DFT results

## gas-phase dissociative ionization e⁻ + AlMe2(CH2tBu) → AlMe(CH2tBu)⁺ + CH3 + 2 e⁻
PBE0-D3(BJ)//ωB97X-D3(BJ) results
remark: not checked against measurements
thermochemical reaction threshold ΔE(0 K): 9.10 eV

## dissociative (e,2e) reaction of gas-phase TiClBr2 leading to neutral TiClBr and the Br⁺ ion
CCSD(T)//ωB97X-D3(BJ) results
remark: not checked against measurements
thermochemical reaction threshold ΔE(0 K): 15.52 eV

## e + TaF(NH2) → F + Ta(NH2)+ + 2e (dissociative ionization, gas phase)
r2SCAN-D4//ωB97X-D3(BJ) results
remark: not checked against measurements; a ground state's spin is unsure
thermochemical reaction threshold ΔE(0 K): 13.43 eV

## gas-phase GaF3⁺ production via e⁻ + GaF3(CO) → GaF3⁺ + CO + 2e⁻
B2GP-PLYP-D3(BJ)//ωB97X-D3(BJ) results
remark: not checked against measurements
thermochemical reaction threshold ΔE(0 K): 14.59 eV

## the gas-phase dissociative ionization e⁻ + ICl3 → ICl2 + Cl⁺ + 2 e⁻
r2SCAN-D4//ωB97X-D3(BJ) results
remark: not checked against measurements
thermochemical reaction threshold ΔE(0 K): 14.63 eV

## SiH3⁻ + Si(SiH3) fragmentation channel in DEA to gaseous Si(SiH3)2
ωB97M-V//ωB97X-D3(BJ) results
remark: not checked against measurements
thermochemical reaction threshold ΔE(0 K): 1.29 eV

## the gas-phase dissociative ionization e⁻ + TiCl3(OAc) → TiCl3 + OAc⁺ (rearranged) + 2 e⁻
r2SCAN-D4//ωB97X-D3(BJ) results
remark: not checked against measurements
thermochemical reaction threshold ΔE(0 K): 12.06 eV

## the gas-phase dissociative electron attachment e⁻ + Nb(NtBu)F2 → NbF2 + NtBu⁻
r2SCAN-D4//ωB97X-D3(BJ) results
remark: not checked against measurements
thermochemical reaction threshold ΔE(0 K): 4.82 eV

## the gas-phase dissociative ionization e⁻ + TiH3 → TiH2⁺ (rearranged) + H + 2 e⁻
CCSD(T)//ωB97X-D3(BJ) results
remark: not checked against measurements
thermochemical reaction threshold ΔE(0 K): 9.76 eV

## gas-phase dissociative electron attachment e⁻ + MoO2Cl(OMe) → MoO2Cl + OCH3⁻
r2SCAN-D4//ωB97X-D3(BJ) results
remark: not checked against measurements
thermochemical reaction threshold ΔE(0 K): 2.79 eV

## gas-phase ion-pair formation e⁻ + Mo(MeCp)(CO) → Mo(MeCp)⁻ + CO⁺ + e⁻
ωB97M-V//ωB97X-D3(BJ) results
remark: not checked against measurements; a ground state's spin is unsure
thermochemical reaction threshold ΔE(0 K): 15.41 eV

## gas-phase dissociative ionization e⁻ + HfCl4(NHMe2) → HfCl4⁺ + HNMe2 + 2 e⁻
PBE0-D3(BJ)//ωB97X-D3(BJ) results
remark: not checked against measurements
thermochemical reaction threshold ΔE(0 K): 12.33 eV

## gas-phase dissociative ionization e⁻ + MoCl2(NCMe)2 → MoCl(NCMe)2⁺ + Cl + 2 e⁻, NCMe: acetonitrile
ωB97M-V//ωB97X-D3(BJ) results
remark: not checked against measurements
thermochemical reaction threshold ΔE(0 K): 9.66 eV

## the gas-phase ion-pair formation e⁻ + InCl2(PH3) → InCl2⁻ + PH3⁺ + e⁻
r2SCAN-D4//ωB97X-D3(BJ) results
remark: not checked against measurements
thermochemical reaction threshold ΔE(0 K): 6.96 eV

## the gas-phase dissociative ionization e⁻ + GeMe3(NC4H8) → GeMe2(NC4H8)⁺ + CH3 + 2 e⁻, ligand: pyrrolidino
PBE0-D3(BJ)//ωB97X-D3(BJ) results
remark: not checked against measurements
thermochemical reaction threshold ΔE(0 K): 8.76 eV

## the gas-phase dissociative electron attachment e⁻ + Mg(O2CH) → Mg + O2CH⁻
B2GP-PLYP-D3(BJ)//ωB97X-D3(BJ) results
remark: not checked against measurements
thermochemical reaction threshold ΔE(0 K): 0.27 eV

## the gas-phase ion-pair formation e⁻ + IrOBr2 → IrOBr⁺ + Br⁻ + e⁻
ωB97M-V//ωB97X-D3(BJ) results
remark: not checked against measurements
thermochemical reaction threshold ΔE(0 K): 9.10 eV

## gas-phase DEA reaction AlBr2 + e⁻ → AlBr⁻ + Br
r2SCAN-D4//ωB97X-D3(BJ) results
remark: not checked against measurements
thermochemical reaction threshold ΔE(0 K): 2.27 eV

## reaction Ru(CO)(NH3)(g) + e⁻ → Ru(NH3)(g) + CO⁺(g) + 2e⁻
PBE0-D3(BJ)//ωB97X-D3(BJ) results
remark: not checked against measurements; a ground state's spin is unsure
thermochemical reaction threshold ΔE(0 K): 16.91 eV

## gas-phase ion-pair formation e⁻ + WO2(NEtMe)2 → WO(NEtMe)2⁺ + O⁻ + e⁻
B2GP-PLYP-D3(BJ)//ωB97X-D3(BJ) results
remark: not checked against measurements
thermochemical reaction threshold ΔE(0 K): 12.09 eV

## gas-phase dissociative electron attachment e⁻ + SnEt2Cl2 → SnEtCl2 + C2H5⁻
PBE0-D3(BJ)//ωB97X-D3(BJ) results
remark: not checked against measurements
thermochemical reaction threshold ΔE(0 K): 2.95 eV

## gas-phase dissociative electron attachment e⁻ + AlCp → Al + Cp⁻
ωB97M-V//ωB97X-D3(BJ) results
remark: not checked against measurements
thermochemical reaction threshold ΔE(0 K): 2.32 eV

## gas-phase dissociative electron attachment e⁻ + Ta(NtBu)(NEtMe)3 → Ta(NtBu)(NEtMe)2⁻ + NEtMe
B2GP-PLYP-D3(BJ)//ωB97X-D3(BJ) results
remark: not checked against measurements
thermochemical reaction threshold ΔE(0 K): 3.61 eV

## gas-phase dissociative ionization e⁻ + SnMe3 → SnMe2 + CH3⁺ + 2 e⁻
PBE0-D3(BJ)//ωB97X-D3(BJ) results
remark: not checked against measurements
thermochemical reaction threshold ΔE(0 K): 11.68 eV

## electron-impact fragmentation of Al(OH)3 gas into the positive ion Al(OH)2⁺ and the negative ion OH⁻
PBE0-D3(BJ)//ωB97X-D3(BJ) results
remark: not checked against measurements; a structure keeps a stray imaginary mode
thermochemical reaction threshold ΔE(0 K): 11.07 eV

## the gas-phase dissociative ionization e⁻ + nBuOH → nBu + OH⁺ + 2 e⁻, parent molecule: 1-butanol
ωB97M-V//ωB97X-D3(BJ) results
thermochemical reaction threshold ΔE(0 K): 16.95 eV

## gas-phase dissociative electron attachment e⁻ + AlMe2(AsH3) → AlMe2⁻ + AsH3
ωB97M-V//ωB97X-D3(BJ) results
remark: not checked against measurements
thermochemical reaction threshold ΔE(0 K): -0.70 eV

## electron-impact fragmentation of AsO(OH) gas into the positive ion AsO⁺ and the negative ion OH⁻
r2SCAN-D4//ωB97X-D3(BJ) results
remark: not checked against measurements
thermochemical reaction threshold ΔE(0 K): 10.79 eV

## gas-phase dissociative electron attachment e⁻ + SiMe(NH2) → Si(NH2)⁻ + CH3
PBE0-D3(BJ)//ωB97X-D3(BJ) results
remark: not checked against measurements; a ground state's spin is unsure
thermochemical reaction threshold ΔE(0 K): 2.91 eV

## gas-phase ion-pair formation e⁻ + BMe(OtBu) → B(OtBu)⁺ (as loosely held pieces) + CH3⁻ + e⁻
r2SCAN-D4//ωB97X-D3(BJ) results
remark: not checked against measurements
thermochemical reaction threshold ΔE(0 K): 10.42 eV

## gas-phase dissociative electron attachment e⁻ + RuCp(CO) → Ru(CO)⁻ + Cp
PBE0-D3(BJ)//ωB97X-D3(BJ) results
remark: not checked against measurements
thermochemical reaction threshold ΔE(0 K): 2.44 eV

## gas-phase dissociative electron attachment e⁻ + HfEt(NMe2)3 → Hf(NMe2)3⁻ + C2H5
r2SCAN-D4//ωB97X-D3(BJ) results
remark: not checked against measurements
thermochemical reaction threshold ΔE(0 K): 2.86 eV